Calculated properties

| Compound | Symmetry | Theory | Result |
|---|---|---|---|
| potassium (K) | P6<sub>3</sub>/mmc, #194 | r2SCAN meta-GGA | net magnetic moment 0.00 μB per atom |
| Ag7 Na1 O24 Ta8 | R3, #146 | r2SCAN meta-GGA | volume 12.1 Å³ per atom |